| compound | space group | system | theory | wavenumber of the lowest-lying optical phonon at the Brillouin zone centre (negative if imaginary) [cm⁻¹] |
|---|---|---|---|---|
| alpha-WC | - | [0001] axis strained uniaxially by +1.6% | DFT (PBEsol) | 558.1 |
| Mg5ZnTe6 | P-31m | +2% uniaxial strain along [0001], other dimensions held | DFT (PBEsol) | 50.79 |
| rhombohedral BaPdZnIn | R3m | - | PET-MAD-S 1.6 (machine-learned potential) | 67.03 |
| monoclinic V5Ni | P2/m | - | PET-OMat-S (machine-learned potential) | 143.9 |